First-principles data

Crystal, System, Theory, Remark, Result
clean W(110), "reaction AlMe2(OiPr) → AlC4H10O* + CH3* (AlMe2(OiPr) = isopropoxodimethylaluminium) at a full inhibitor layer of (dimethylamino)trimethylsilane (bound by SiMe3(NMe2) → SiC5H14N* + ½ H2; 2.0 per nm²), less one molecule per cell,, A = 1.48 nm², P = 10 Pa", transition-state theory on optB88-vdW//r2SCAN+rVV10, "not checked against measurements; from a constrained structure, not a true saddle; the product can fall back, so it assumes a further step that takes 1 s; with estimated vibrations", "log10 of the net rate per site in s⁻¹, ignoring competing reactions (150 °C) -0.3; log10 of the net rate per site in s⁻¹, ignoring competing reactions (250 °C) -0.3; log10 of the net rate per site in s⁻¹, ignoring competing reactions (350 °C) -0.2"
a-Al2O3 slab with 7.2 surface OH per nm², "reaction [C5HF6O2]* + MoO2Cl2 → Cl* + [C5HF6O2]MoO2Cl at a full inhibitor layer of hexafluoroacetylacetone (enol) (bound by Hhfac + OH* → C5HO2F6* + H2O; 2.7 per nm²), less one molecule per cell,, A = 1.11 nm², P = 10 Pa", transition-state theory on r2SCAN+rVV10, "not checked against measurements; from a constrained structure, not a true saddle; one patch of a glass that a learned potential made; the constraint may raise the top; the products lie above the transition state; the slab has a lower form; with estimated vibrations", "log10 of the net rate per site in s⁻¹, ignoring competing reactions (250 °C) -7.3; log10 of the net rate per site in s⁻¹, ignoring competing reactions (400 °C) -6.3; log10 of the net rate per site in s⁻¹, ignoring competing reactions (550 °C) -5.6"
hydroxylated m-ZrO2(-111) slab carrying 4.5 bridging OH per nm², "reaction O-H* + RuCpEt(CO)2 → O-Ru(C5H5)(CO)2* + C2H6 (RuCpEt(CO)2 = dicarbonyl(cyclopentadienyl)(ethyl)ruthenium), A = 1.33 nm², P = 10 Pa", transition-state theory on r2SCAN+rVV10, this method missed its lab check on sticking probabilities; the saddle may be that of another motion; with estimated vibrations, "log10 of the net rate per site in s⁻¹, ignoring competing reactions (150 °C) -11.7; log10 of the net rate per site in s⁻¹, ignoring competing reactions (250 °C) -9.6; log10 of the net rate per site in s⁻¹, ignoring competing reactions (350 °C) -8.2; log10 of the net rate per site in s⁻¹, ignoring competing reactions (450 °C) -7.1"
clean (100)-oriented TiN surface, "reaction RuCp2 → C10H9Ru* + H* (by C-H scission, with the H going to the surface's N; RuCp2 = bis(cyclopentadienyl)ruthenium) at a full inhibitor layer of butanethiol (bound by BuSH → C4H9S* + ½ H2; 5.6 per nm²), A = 1.78 nm², P = 10 Pa", transition-state theory on rev-vdW-DF2//r2SCAN+rVV10, "not checked against measurements; from a constrained structure, not a true saddle; the final products' energy is unknown; the inhibitors move aside, over an unknown barrier; the reference layer relaxed to a lower form; with estimated vibrations", "log10 of the net rate per site in s⁻¹, ignoring competing reactions (150 °C) -74.9; log10 of the net rate per site in s⁻¹, ignoring competing reactions (250 °C) -60.6; log10 of the net rate per site in s⁻¹, ignoring competing reactions (350 °C) -50.8"
amorphous Si3N4 with 4.3 NH2 and 4.3 NH per 100 Å² of surface, "reaction N-H* + RuCp2 → N-Ru(C5H5)* + CpH (RuCp2 = bis(cyclopentadienyl)ruthenium) at a full inhibitor layer of acetylacetone (enol) (bound by Hacac + NH2* → C5H7O2* + NH3; 3.4 per nm²), A = 1.16 nm², P = 10 Pa", transition-state theory on r2SCAN+rVV10, "not checked against measurements; from a constrained structure, not a true saddle; its edge-sharing tetrahedra may be unusually reactive; one patch of a glass that a learned potential made; the final products' energy is unknown; the slab has a lower form; with estimated vibrations", "log10 of the net rate per site in s⁻¹, ignoring competing reactions (150 °C) -67.0; log10 of the net rate per site in s⁻¹, ignoring competing reactions (250 °C) -54.3; log10 of the net rate per site in s⁻¹, ignoring competing reactions (350 °C) -45.7"
Si(100)-(2×1):H with one H per dimer atom, "reaction [C4H10O3P]* + Ru(tmm)(CO)3 → [C4H10O3P]Ru(tmm)(CO)2* + CO (Ru(tmm)(CO)3 = tricarbonyl(trimethylenemethane)ruthenium) at a full inhibitor layer of butylphosphonic acid (bound by BuPO3H2 + H* → PC4H10O3* + H2; 5.1 per nm²), A = 1.18 nm², P = 10 Pa", transition-state theory on r2SCAN+rVV10, "not checked against measurements; from a constrained structure, not a true saddle; the final products' energy is unknown; with estimated vibrations", "log10 of the net rate per site in s⁻¹, ignoring competing reactions (150 °C) -64.7; log10 of the net rate per site in s⁻¹, ignoring competing reactions (250 °C) -52.2; log10 of the net rate per site in s⁻¹, ignoring competing reactions (350 °C) -43.7"
a-SiO2 slab with 4.1 surface OH per nm², "reaction O-[C3H9Si]* + HfCp2Cl2 → O-Hf(C5H5)2Cl* + [C3H9Si]Cl (HfCp2Cl2 = dichlorobis(cyclopentadienyl)hafnium) at a full inhibitor layer of (dimethylamino)trimethylsilane (bound by SiMe3(NMe2) + H* → SiC3H9* + C2H7N; 2.8 per nm²), less one molecule per cell,, A = 1.45 nm², P = 10 Pa", transition-state theory on rev-vdW-DF2//r2SCAN+rVV10, not checked against measurements; a higher saddle may lie on the way; one patch of a glass that a learned potential made; the slab has a lower form; with estimated vibrations, "log10 of the net rate per site in s⁻¹, ignoring competing reactions (150 °C) -31.0; log10 of the net rate per site in s⁻¹, ignoring competing reactions (250 °C) -25.5; log10 of the net rate per site in s⁻¹, ignoring competing reactions (350 °C) -21.7"
clean Mo(110), "reaction MoOCl4 → MoOCl3* + Cl* at a full inhibitor layer of bis(dimethylamino)dimethylsilane (bound by SiMe2(NMe2)2 → SiC6H17N2* + ½ H2; 2.0 per nm²), A = 1.54 nm², P = 10 Pa", transition-state theory on optB88-vdW//r2SCAN+rVV10, "not checked against measurements; a product has no bond to the surface, and might desorb; an upper limit; the adsorbed precursor is ionized, so this holds only at about one per cell; the inhibitors move aside, over an unknown barrier; with estimated vibrations", "log10 of the net rate per site in s⁻¹, ignoring competing reactions (250 °C) 4.2; log10 of the net rate per site in s⁻¹, ignoring competing reactions (400 °C) 4.1; log10 of the net rate per site in s⁻¹, ignoring competing reactions (550 °C) 4.0"
bare Ru(0001), "reaction HfCl4 → HfCl3* + Cl* at a full inhibitor layer of acetic acid (bound by AcOH → C2H3O2* + ½ H2; 7.6 per nm²), 1.57 nm² cell, gas at 10 Pa", transition-state theory on r2SCAN+rVV10, "not checked against measurements; the inhibitors move aside, over an unknown barrier; the product can fall back, so it assumes a further step that takes 1 s; with estimated vibrations", "log10 of the net rate per site in s⁻¹, ignoring competing reactions (150 °C) -24.9; log10 of the net rate per site in s⁻¹, ignoring competing reactions (250 °C) -22.7; log10 of the net rate per site in s⁻¹, ignoring competing reactions (350 °C) -21.1"
hydroxylated monoclinic HfO2(-111) surface with 2.3 terminal and 2.3 bridging OH groups per nm², "reaction Hf(NMe2)4 → HfC6H18N3* + C2H6N(H)* (in which the surface's O-H bond parts, with what it took from the surface in brackets; Hf(NMe2)4 = tetrakis(dimethylamido)hafnium), A = 1.31 nm², P = 10 Pa", transition-state theory on rev-vdW-DF2//r2SCAN+rVV10, this method missed its lab check on sticking probabilities; with estimated vibrations, "log10 of the net rate per site in s⁻¹, ignoring competing reactions (150 °C) 1.6; log10 of the net rate per site in s⁻¹, ignoring competing reactions (250 °C) 3.4; log10 of the net rate per site in s⁻¹, ignoring competing reactions (350 °C) 1.9; log10 of the net rate per site in s⁻¹, ignoring competing reactions (450 °C) 0.5"
bare Cu(111), "reaction Hf(NMe2)4 → C8H23HfN4* + H* (by C-H scission; Hf(NMe2)4 = tetrakis(dimethylamido)hafnium) at a full inhibitor layer of acetic acid (bound by AcOH → C2H3O2* + ½ H2; 6.7 per nm²), 1.48 nm² cell, gas at 10 Pa", transition-state theory on optB88-vdW//r2SCAN+rVV10, "not checked against measurements; assumes that the H is carried off; the inhibitors move aside, over an unknown barrier; with estimated vibrations", "log10 of the net rate per site in s⁻¹, ignoring competing reactions (150 °C) -12.5; log10 of the net rate per site in s⁻¹, ignoring competing reactions (250 °C) -11.1; log10 of the net rate per site in s⁻¹, ignoring competing reactions (350 °C) -10.2"
a-TiO2 slab with 4.1 surface OH per nm², "reaction O-H* + MoO2Cl2 → O-MoO2Cl* + HCl at a full inhibitor layer of bis(dimethylamino)dimethylsilane (bound by SiMe2(NMe2)2 + H* → SiC4H12N* + C2H7N; 2.0 per nm²), A = 1.46 nm², P = 10 Pa", transition-state theory on rev-vdW-DF2//r2SCAN+rVV10, not checked against measurements; one patch of a glass that a learned potential made; with estimated vibrations, "log10 of the net rate per site in s⁻¹, ignoring competing reactions (250 °C) -1.8; log10 of the net rate per site in s⁻¹, ignoring competing reactions (400 °C) -1.4; log10 of the net rate per site in s⁻¹, ignoring competing reactions (550 °C) -1.1"